First-principles data

Crystal	Symmetry	System	Method	Result
Y2ScGaN4	No. 25	-	PBEsol	directional harmonic mean hole mass ⟨1/m_h*⟩⁻¹ 0.331 m_0
AuTlI4	No. 12	at 2 GPa	HSEsol	E_onset (α = 10 μm⁻¹) 1.415 eV; spectral reflectance at 589 nm 38.51 %; n(589 nm) 2.545; imaginary part of the refractive index at 589 nm 1.997; n(193 nm) 1.560; imaginary part of the refractive index at 193 nm 1.856